Crystal & Space group & Functional & Remark & Result \\
\hline
niobium aluminum antimonide Nb$_{6}$AlSb & Pm-3 & PBEsol & - & ρ 8.37 g/cm3; energy above the convex hull of competing phases 31 meV per atom; electronic density of states at the Fermi level N(E$_{F}$) 1.66 per eV per atom \\
RbHf6(CN2)2F21 & Cm & r2SCANh & without LO-TO splitting & ω$_{max}$(Γ) 2241 cm⁻¹ \\